According to GGA-PBEsol, ordered In$_{0.2}$Al$_{0.8}$As$_{0.8}$Sb$_{0.2}$ (I$\bar{4}$m2) (at 8 GPa) has a threshold energy for strong absorption (10 per micrometer) of 2.510 eV, a R(589 nm) of 34.94 %, a refractive index at 589 nm of 3.886, a k at 589 nm of 0.141 and a refractive index at 193 nm of 1.095.

At the r²SCAN level, LiNbO3-type zinc metagermanate (-0.8% biaxial strain in the (11-20) plane) shows a threshold energy for strong absorption (10 per micrometer) of 4.290 eV, a R(589 nm) of 12.21 %, a refractive index at 589 nm of 2.074, a k at 589 nm of 0.000, a refractive index at 193 nm of 2.310 and a k at 193 nm of 0.490.

According to SOGGA, Ta$_{2}$Mg$_{2}$O$_{7}$ (C2/m) has a threshold energy for strong absorption (10 per micrometer) of 4.527 eV, a R(589 nm) of 11.90 %, a refractive index at 589 nm of 2.053, a k at 589 nm of 0.000, a refractive index at 193 nm of 2.402 and a k at 193 nm of 0.721.

According to r²SCAN, Cu2ZnSiS4 (Pmn21) (-0.75% uniaxial strain along [001]) has a threshold energy for strong absorption (10 per micrometer) of 3.218 eV, a R(589 nm) of 23.47 %, a refractive index at 589 nm of 2.879, a k at 589 nm of 0.044, a refractive index at 193 nm of 2.540 and a k at 193 nm of 1.542.